Computed values

| crystal | space group | method | result |
|---|---|---|---|
| CdSb2Se4 | C2/m, No. 12 | r2SCAN+rVV10 | electric field gradient V_zz at Cd 1.20 ×10²¹ V/m²; η_Q(Cd) 0.23; electric field gradient V_zz at Sb -10.7 ×10²¹ V/m²; η_Q(Sb) 0.09; unsigned quadrupole coupling constant (QCC) of Sb 141 MHz; maximum antimony nuclear quadrupole resonance (NQR) frequency 42.1 MHz |
| Ga5Ti5Zn2 | C2/m, No. 12 | r2SCAN meta-GGA | partial DOS of Ti 3d states at E_F per eV and Ti atom 0.91; partial DOS of Zn 3d states at E_F per eV and Zn atom 0.014; partial DOS of Ga 4s states at E_F per eV and Ga atom 0.009; partial DOS of Ga 4p states at E_F per eV and Ga atom 0.10 |
| H6OSi2 | P212121, No. 19 | r2SCAN+rVV10 shifted to the HSE06 gap | static refractive index n(0) 1.58; ε_∞ 2.49; real part of the complex refractive index at 589 nm 1.60; long-wavelength refractive-index anisotropy 0.010; double refraction for 589 nm light 0.010; Abbe number V_d 45 |
| Mg6Pt5Au | Cmmm | r2SCAN meta-GGA | mean atoms-in-molecules (AIM) basin volume for Mg 5.2 Å³; mean atoms-in-molecules (AIM) basin volume for Pt 26.4 Å³; mean atoms-in-molecules (AIM) basin volume for Au 25.8 Å³ |
| ErO2SeTm | P21/m, No. 11 | r2SCAN meta-GGA | electric field gradient V_zz at Se 5.27 ×10²¹ V/m²; η_Q(Se) 0.99 |
| IrScTi | P-62m, No. 189 | r2SCAN meta-GGA | nearest-neighbour bond length d(Ti–Ir) 2.50 Å; nearest-neighbour bond length d(Sc–Ir) 2.78 Å |
| Cl7Tl4V | C2/m, No. 12 | HSE06 hybrid DFT | maximum magnitude of the atomic-sphere moment μ(V) 1.75 μB |
| Bi2CrO6Tl | R3, No. 146 | r2SCAN+U | energy above the convex hull 97 meV/atom; ρ_calc 9.29 g/cm3; ΔE_f with SOC -1.336 eV per atom |
| KOsTeO6 | P312 | r2SCAN meta-GGA | magnetization M 0.00 μ_B/atom |
| CoGa5Tm | P4/mmm, No. 123 | r2SCAN meta-GGA | bulk modulus K 100 GPa |
| Mo3VW | Cmcm, No. 63 | r2SCAN meta-GGA | vanadium 3d occupation number per atom 3.8; E_F-referenced center of mass of the occupied V 3d partial DOS -1.88 eV; tungsten 5d occupation number per atom 4.9; E_F-referenced center of mass of the occupied W 5d partial DOS -2.96 eV; molybdenum 4d occupation number per atom 5.2; E_F-referenced center of mass of the occupied Mo 4d partial DOS -2.70 eV |
| OSbSc2 | Pmmn, No. 59 | r2SCAN meta-GGA | total DOS at the Fermi energy calculated with SOC 0.40 per eV per atom |
| CrNi14Cu | P4/mmm | r2SCAN meta-GGA | partial DOS of Cr 3d states at E_F per eV and Cr atom 1.03; partial DOS of Ni 3d states at E_F per eV and Ni atom 1.08; partial DOS of Cu 3d states at E_F per eV and Cu atom 0.30 |
| C10H14O5 | P-1, No. 2 | r2SCAN+rVV10 | effective hole mass along a direction 8 degrees from the crystallographic b axis 1.5 mₑ; effective mass of holes at 11° to the bc-plane normal 6.0 mₑ |
| HfLa3 | I4/mmm, No. 139 | r2SCAN meta-GGA | calculated band gap E_g 0.00 eV |
| BaLa2O10Ti3 | P21/m, No. 11 | r2SCAN meta-GGA | ΔE_f -3.57 eV per atom |